DFT results

r2SCAN gives rutile-type zirconium(IV) oxide (at 4 GPa) a frequency of the lowest Γ-point optical mode (negative values denote imaginary frequencies) of 98.15 cm-1, a mean phonon thermal conductivity κ_ph at a temperature of 300 K of 20.43 W/(m K), a κ_L (⊥ c, 300 K) of 18.31 W/(m K), a lattice thermal conductivity parallel to c (300 K) of 24.65 W/(m K) and a mean κ_lat of the monoisotopic crystal at T = 300 K of 20.73 W/(m K). Measurements on ZrO2 (cubic, Fm-3m) at ambient pressure find a thermal conductivity of 2 W/(m K) (ceramic). Measurements on ZrO2 (phase not stated) at ambient pressure find a thermal conductivity of 2 W/(m K) (typical value). PBEsol predicts that trigonal CaTlO6I in P312, trigonal has an elastic stiffness c33 of 93.59 GPa, an elastic stiffness c44 of 33.31 GPa, a ν_H of 0.315, an aggregate compressional wave velocity V_P of 4.734 km/s, an isotropic aggregate V_S of 2.460 km/s and a Debye temperature from elastic constants of 339.3 K. PBEsol gives monoclinic Li3PSSe3 in Cm, monoclinic a bulk modulus of 30 GPa. PET-OMAD-S (machine-learned potential) gives rhombohedral Zn5Se3Te2 in R3m, rhombohedral (remark: without LO-TO splitting) a top zone-centre optical mode of 231 cm-1.